Computed values

When the etch step *RuCl3 + *Cl → RuCl4(g) (the Ru is an adatom, and takes Cl from the terrace) on Ru(0001) whose terrace holds 4.0 Cl atoms per nm² (1.01 nm² slab cell) is calculated with r2SCAN+rVV10 (remark: the saddle may be that of another motion), the interatomic Ru-Cl distance in the activated complex (bond made by the reaction) is 3.81 Å, the r‡(Ru-Cl), shorter of two cleaved bonds is 2.42 Å, the Ru-Cl distance at the transition state, a bond that the reaction breaks, longer of two is 2.83 Å and the minimum possible magnitude of the TS imaginary frequency is 61 cm-1.